Calculated properties

Formula	Symmetry	Functional	Result
MgZr₆Bi₂	P6̄2m	DFT (r2SCAN)	g(EF) 0.60 per eV per atom
Ag₂PbBiF₈	P1̄	DFT (r2SCAN)	Ag–F nearest-neighbor distance 2.20 Å; Bi–F nearest-neighbor distance 2.32 Å; Pb–F nearest-neighbor distance 2.49 Å